Mo3PtS4Te4 in R3m, no. 160 was studied in MACE-MPA-0 (machine-learned potential), where its heat of formation equals -0.47 eV/atom.
Within LAK, Mg2NbO3 in C2/m, no. 12 (remark: doubtful: it includes the strain energy of another functional's geometry) is found to have a heat of formation of -2.32 eV/atom.